Simulation summary

crystal & space group & case & theory & theoretical minimum vertical band gap [eV] & expt. \\
\hline
GeS & - & nanosheet, on the lattice of GeSe & PBEsol & 1.551 & - \\
SrPbTi2O6 & Imm2 & on the lattice of BaSrTi2O6 & rSCAN & 2.639 & - \\
YAl4BN6 & P3m1 & - & HSE03 & 3.493 & - \\
monoclinic SnSSe & P2/m, #10 & - & PBE0@PBE & 2.234 & - \\
orthorhombic SrTiO$_{3}$ (strontium titanium oxide) & Amm2, #38 & - & HSE06 & 3.719 & SrTiO3 (cubic perovskite, Pm-3m): smallest direct gap = 3.75 eV \\
monoclinic CdZn$_{3}$STe$_{3}$ & Pm, #6 & +2% biaxial strain in the (001) plane & HSE06@PBE & 1.504 & - \\
trigonal GaAl$_{2}$P$_{3}$ (gallium aluminum phosphide) & P3m1, #156 & -1.5% biaxial strain in the (11-20) plane & HSE06@PBE & 2.888 & - \\
NaSi2N3 & Cmc21 & - & HSE06 & 5.815 & - \\
La$_{2}$Ti$_{2}$O$_{7}$ pyrochlore & - & - & HSE06 & 4.462 & La2Ti2O7 (P21): optical gap = 4.0 eV \\
K2NaAsCl6 & Fm-3m & at 4 GPa & PBE & 3.257 & - \\
hexagonal BAl$_{2}$N$_{3}$ & P6$_{3}$mc, #186 & - & AM05 & 4.596 & - \\
baddeleyite-type TiO$_{2}$ & - & at 7.5 GPa & HSE06 & 3.743 & TiO2 (anatase, I41/amd) at ambient pressure: smallest direct gap = 3.5 eV \\